{"compound": "free-standing (100) slab of polar orthorhombic (Pca21) Hf0.5Zr0.5O2 with 6 cation layers", "system": "slab with 1 additional O per side in a 26 Å² cell forming surface peroxide, c as the polar axis, Hf planes alternating with Zr planes", "method": "HSE06 on r2SCAN+rVV10 geometries", "remark": "this method missed its lab check; the k-mesh can miss a band edge", "ionisation energy (from the bulk band edge, polarization's positive face) [eV]": 8.41, "ionisation energy (from the bulk band edge, polarization's negative face) [eV]": 8.60}
{"compound": "unsupported 5-cation-layer HfO2 (100) slab cleaved from the monoclinic P21/c phase", "system": "zero adsorbate coverage", "method": "one-shot HSE06 on r2SCAN+rVV10 orbitals and geometries", "remark": "not checked against measurements; the k-mesh can miss a band edge", "ionisation energy (face with the higher vacuum level) [eV]": 8.30, "ionisation energy (face with the lower vacuum level) [eV]": 8.04, "electron affinity (face with the higher vacuum level) [eV]": 2.87, "electron affinity (face with the lower vacuum level) [eV]": 2.62, "calculated band gap (counting any surface states) [eV]": 5.4}
{"compound": "a free-standing (111) film of 2 cation layers cut from polar orthorhombic (Pca21) ZrO2", "system": "polar axis c, bare", "method": "HSE06 on r2SCAN+rVV10 geometries", "remark": "this method missed its lab check; the k-mesh can miss a band edge", "ionisation energy (from the bulk band edge, polarization's positive face) [eV]": 7.79, "ionisation energy (from the bulk band edge, polarization's negative face) [eV]": 8.18}